Computed values

[r²SCAN+rVV10] F-terminated m-HfO2(-111) (18.3 F nm⁻²), top Hf atom (originally bonded to 6 F; already out on the surface, 6.3 Å from its lattice site) carrying 3 Cl (the surface has 3 F fewer), in a rebuilt form of the surface, 1.31 nm² cell (remark: the surface has many rebuilt forms, and lower ones may exist; the surface is metastable, as it has a lower form): net Bader charge on the Hf atom = 2.60 e, Σq_Bader over the ligands = -1.81 e, outward shift of the Hf atom = 0.01 Å, length of the shortest bond between Hf and a surface atom = 2.17 Å, number of remaining Hf–surface bonds = 3